Calculated properties

AlCuRh14 (P4/mmm), neutral point defect V_Rh (site 1 of 5), 32-atom cell by HSE → density of states within about 0.4 eV of the Fermi energy 0.863 states/eV per atom
As2FeO (Pmc2_1), neutral point defect Cu_i, 32-atom cell, from the pure elements by r2SCAN+rVV10 → ΔE_f 1.17 eV
BaF12Sn2Sr (R-3m) by GGA-PBEsol → stiffness matrix element C44 16.84 GPa, highest zone-center phonon frequency of the computed cell 573.0 cm^-1, optical transition energy (median) 12.59 eV, ν_H 0.350, polycrystalline P-wave velocity 4.075 km s⁻¹, S-wave velocity of the polycrystalline material 1.958 km s⁻¹
Al3AsBP3 (Pmm2) by GW (G0W0@HSE06) → calculated largest spacing between adjacent energy levels near the Fermi level 1.455 eV, calculated E_gap (HOMO-LUMO) 1.455 eV
Al2Cu4Nb3Rh4Ti3 (Fmm2) by r²SCAN → average distance d_avg from Nb to the 4 nearest atoms 2.636 Å
Cr2W (Fd-3m), neutral point defect V_W, 24-atom cell, Cr-rich by GGA-PBEsol → ΔE_f 3.93 eV
AlCaGa2 (Pnma), (001) slab, 16.7 Å film by WC → calculated energy gap 0.00 eV
Nb6PtV (I4/mmm), (100) slab, 9.1 Å film by HSE (remark: doubtful: it includes the strain energy of another functional's geometry) → specific surface energy 2.40 J m⁻²
MnB (Cmcm), (001) surface, 4.4 Å film by HSEsol → density of states within about 0.2 eV of the Fermi energy 0.215 states/eV per atom, electron spin polarization in an energy window around E_F 5.33 %, maximum local spin moment 3.462 Bohr magnetons
Ge3Zr2TiO9 (P3), Sn substituting for Ge (site 2 of 3), 1 in 9 by HSE → unit-cell edge length a 5.697 Å, c-axis length 7.264 Å, ⟨d⟩ from the doped site to its 3 NNs 2.250 Å, relative change in volume per atom 0.379 %
Pb6SSe3Te2 (P4mm) by GGA-PBEsol → calculated largest spacing between adjacent energy levels near the Fermi level 0.226 eV, calculated E_gap (HOMO-LUMO) 0.226 eV
Sc2SeTe (P-6m2), neutral point defect He_i, 36-atom cell, from the pure elements by r²SCAN → ΔE_f 1.57 eV
CuInLa (P-62m), (10-10) slab, 6.4 Å film by HSE → density of states within about 0.2 eV of the Fermi energy 0.804 states/eV per atom
Fe2Si (diiron silicide) (P4/mmm) by vdW-DF2 → density of states within about 0.2 eV of the Fermi energy 0.648 states/eV per atom, electron spin polarization in an energy window around E_F 30.86 %, maximum local spin moment 2.555 Bohr magnetons
MgSc4Y (P4/mmm) by HSE03 → calculated energy gap 0.00 eV
AuCaP (P6_3/mmc), point defect Sn_P, 1 in 8 by r²SCAN → calculated E_gap (HOMO-LUMO) 0.000 eV
NiAu (P4/nmm), (100) surface, 11.3 Å film by GGA-PBEsol → specific surface energy 1.67 J m⁻²
BiF6In (R-3) by GGA-PBEsol → stiffness matrix element C13 8.40 GPa, stiffness matrix element C33 35.13 GPa, stiffness matrix element C44 20.21 GPa, polycrystalline P-wave velocity 2.252 km s⁻¹, S-wave velocity of the polycrystalline material 1.605 km s⁻¹, elastic Debye temperature θ_D 195.9 K
Ga6PAs2Sb3 (Cm), neutral P-on-Ga antisite (next to 2 As and 2 Sb), 36-atom cell, from the pure elements by GGA-PBEsol (remark: doubtful) → ΔE_f 1.76 eV
Fe12Sc (I4/mmm), point defect Cr_Fe (site 3 of 3), 1 in 24 by PET-OMat-S (machine-learned potential) → substitutional energy 0.00 eV
Ag4Ge2La3Sn2 (C2/m), point defect Al_Sn, 1 in 6 by GGA-PBEsol → density of states within about 0.4 eV of the Fermi energy 0.354 states/eV per atom
MgPd2Cu, (110) film, about 11 Å thick, with Mn for the outermost Cu by GGA-PBEsol → work function Φ 4.38 eV
Ga3Sc4Si (Pmm2) by r2SCAN+SOC → density of states within about 0.4 eV of the Fermi energy 0.667 states/eV per atom
Br2HgO2Sr2 (C2/m), point defect Zn_Hg, 1 in 4 by vdW-DF2 (remark: doubtful: it includes the strain energy of another functional's geometry) → substitutional energy -2.15 eV
Ga2SnSr5 (Fmmm), neutral point defect V_Ga, 32-atom cell by r²SCAN → mean outward NN displacement Δr around the defect -0.017 Å, largest displacement of a host atom 0.146 Å
6R-TaSe2 (R3m), Rh substituting for Ta (site 1 of 2), 1 in 8 by DFT-LDA (remark: doubtful: the cells may differ in a second way, such as a distortion that only some of them made, so their differences needn't come from the stated change) → density of states within about 0.4 eV of the Fermi energy 0.477 states/eV per atom
CdGa2Se2Te2 (P1), point defect Ge_Ga (site 1 of 2), 1 in 10 by HSE → calculated largest spacing between adjacent energy levels near the Fermi level 0.946 eV, calculated E_gap (HOMO-LUMO) 0.564 eV, total magnetization of the cell 1 Bohr magnetons, maximum local spin moment 0.135 Bohr magnetons
Co9Ir (P-6m2), point defect Pd_Co (site 1 of 5), 11.1% Pd by HISS (remark: doubtful: the run may have ended in a false, metastable or unconverged electronic or spin state) → density of states within about 0.4 eV of the Fermi energy 0.202 states/eV per atom, electron spin polarization in an energy window around E_F 8.56 %, total magnetization of the cell 18.08 Bohr magnetons, maximum local spin moment 2.392 Bohr magnetons
U2MoWN8 (I4/mmm) by GGA-PBEsol → formation energy -0.50 eV atom⁻¹
Fe4Ni3 (P-1), neutral point defect V_Fe (site 1 of 5), 28-atom cell, Fe-rich by HSE (remark: doubtful: it includes the strain energy of another functional's geometry) → ΔE_f 1.18 eV
C4TaTi4V3 (R3m), neutral point defect Vac_V, 24-atom cell, from the pure elements by GGA-PBEsol → ΔE_f 3.96 eV
F6MgMn2 (R-3), (0001) slab, 15.2 Å film by r²SCAN (remark: doubtful: the cell's symmetry or starting geometry may have kept it from a lower structure) → distance between the top and bottom atomic planes of the slab 11.06 Å